Simulation summary

formula; space group; functional; result
tetragonal Ca2Ir4GeP3; No. 115; r²SCAN; "electron occupation of the 3p subshell per phosphorus atom 3.7; occupied P 3p band centre relative to EF -5.39 eV"
triclinic Ba2WN3; No. 2; r²SCAN; "electron occupation of the 5p subshell per barium atom 6.0; normalized first moment of the occupied Ba 5p projected density of states about the VBM -13.32 eV; electron occupation of the 5d subshell per tungsten atom 3.8; normalized first moment of the occupied W 5d projected density of states about the VBM -3.92 eV; electron occupation of the 2p subshell per nitrogen atom 4.3; normalized first moment of the occupied N 2p projected density of states about the VBM -3.24 eV"
monoclinic Na2AgGdBr6; No. 5; r2SCAN+rVV10; "electron occupation of the 4d subshell per silver atom 9.9; normalized first moment of the occupied Ag 4d projected density of states about the VBM -1.95 eV; electron occupation of the 5d subshell per gadolinium atom 1.7; electron occupation of the 4f subshell per gadolinium atom 7.1; normalized first moment of the occupied Gd 4f projected density of states about the VBM -4.55 eV; electron occupation of the 4p subshell per bromine atom 5.5"
tetragonal YSn2Ge; No. 123; r²SCAN; "electron occupation of the 4s subshell per germanium atom 1.6; occupied Ge 4s band centre relative to EF -8.08 eV; electron occupation of the 4p subshell per germanium atom 2.6; occupied Ge 4p band centre relative to EF -2.93 eV"
tetragonal YAgCr2O8; No. 119; r²SCAN; "electron occupation of the 4d subshell per silver atom 9.8; normalized first moment of the occupied Ag 4d projected density of states about the VBM -1.10 eV; electron occupation of the 4d subshell per yttrium atom 1.1; normalized first moment of the occupied Y 4d projected density of states about the VBM -4.12 eV; electron occupation of the 3d subshell per chromium atom 3.9; normalized first moment of the occupied Cr 3d projected density of states about the VBM -4.93 eV"
monoclinic SrMg5Br12; No. 12; r2SCAN+rVV10; "electron occupation of the 4p subshell per bromine atom 5.7; normalized first moment of the occupied Br 4p projected density of states about the VBM -1.47 eV"
CaFeTi(PO4)3; R3c; r2SCAN+U; "electron occupation of the 3d subshell per iron atom 5.6; normalized first moment of the occupied Fe 3d projected density of states about the VBM -5.64 eV; electron occupation of the 3d subshell per titanium atom 1.9; normalized first moment of the occupied Ti 3d projected density of states about the VBM -4.15 eV; electron occupation of the 3p subshell per phosphorus atom 1.0; normalized first moment of the occupied P 3p projected density of states about the VBM -5.25 eV"
Na2TlYI6; R3; r2SCAN+rVV10; "electron occupation of the 6s subshell per thallium atom 2.0; normalized first moment of the occupied Tl 6s projected density of states about the VBM -3.82 eV; electron occupation of the 6p subshell per thallium atom 1.0; electron occupation of the 4d subshell per yttrium atom 1.7; electron occupation of the 5p subshell per iodine atom 5.4; normalized first moment of the occupied I 5p projected density of states about the VBM -1.45 eV"
monoclinic CaAg(SeO4)2; No. 12; r²SCAN; "electron occupation of the 4d subshell per silver atom 9.4; normalized first moment of the occupied Ag 4d projected density of states about the VBM -2.55 eV; electron occupation of the 4p subshell per selenium atom 1.4; normalized first moment of the occupied Se 4p projected density of states about the VBM -5.85 eV; electron occupation of the 2p subshell per oxygen atom 4.9; normalized first moment of the occupied O 2p projected density of states about the VBM -2.80 eV"
ScMnSn; P-62m; r²SCAN; "electron occupation of the 3d subshell per scandium atom 1.9; occupied Sc 3d band centre relative to EF -1.83 eV; electron occupation of the 3d subshell per manganese atom 5.6; occupied Mn 3d band centre relative to EF -3.24 eV; electron occupation of the 5s subshell per tin atom 1.4; occupied Sn 5s band centre relative to EF -8.25 eV"
Na2Ti2Sb2O; I4/mmm; r²SCAN; "electron occupation of the 3d subshell per titanium atom 2.7; occupied Ti 3d band centre relative to EF -2.32 eV; electron occupation of the 5s subshell per antimony atom 1.7; occupied Sb 5s band centre relative to EF -9.41 eV; electron occupation of the 5p subshell per antimony atom 4.2; occupied Sb 5p band centre relative to EF -2.42 eV"
PuZn3P3; Cmcm; r²SCAN; "electron occupation of the 6d subshell per plutonium atom 2.4; electron occupation of the 5f subshell per plutonium atom 5.4; normalized first moment of the occupied Pu 5f projected density of states about the VBM -1.19 eV; electron occupation of the 3d subshell per zinc atom 10; normalized first moment of the occupied Zn 3d projected density of states about the VBM -7.59 eV; electron occupation of the 3p subshell per phosphorus atom 4.3"
rhombohedral AgIn3Sn2Se8; No. 160; r2SCAN+rVV10; "electron occupation of the 4d subshell per silver atom 9.8; occupied Ag 4d band centre relative to EF -4.10 eV; electron occupation of the 5s subshell per indium atom 1.0; occupied In 5s band centre relative to EF -6.70 eV; electron occupation of the 5p subshell per indium atom 1.6; electron occupation of the 5s subshell per tin atom 1.6"
CoGaAsO; P4/nmm; r²SCAN; "electron occupation of the 4s subshell per arsenic atom 1.7; occupied As 4s band centre relative to EF -11.01 eV; electron occupation of the 4p subshell per arsenic atom 3.4; occupied As 4p band centre relative to EF -3.39 eV; electron occupation of the 2p subshell per oxygen atom 4.9; occupied O 2p band centre relative to EF -5.10 eV"
triclinic Fe5(PO4)4; No. 2; r2SCAN+U; "electron occupation of the 3d subshell per iron atom 5.9; normalized first moment of the occupied Fe 3d projected density of states about the VBM -4.75 eV; electron occupation of the 3p subshell per phosphorus atom 1.0; normalized first moment of the occupied P 3p projected density of states about the VBM -6.72 eV; electron occupation of the 2p subshell per oxygen atom 5.1; normalized first moment of the occupied O 2p projected density of states about the VBM -4.58 eV"
tetragonal SrPd4P2; No. 136; r²SCAN; "electron occupation of the 4d subshell per palladium atom 9.3; occupied Pd 4d band centre relative to EF -3.35 eV; electron occupation of the 3p subshell per phosphorus atom 3.8; occupied P 3p band centre relative to EF -4.17 eV"